Simulation summary

| Compound | Symmetry | Method | Remark | Excess enthalpy over a mechanical mixture of Cmm2 Ga₂Al₂N₃P and Cmm2 In₂Al₂N₃P [meV per atom] |
|---|---|---|---|---|
| InGaAl2N3P | Cm | GGA-PBEsol | - | 12.52 |
| monoclinic Al₄Ga₃InN₆P₂ | Cm, no. 8 | HSE | doubtful: it includes the strain energy of another functional's geometry | 15.91 |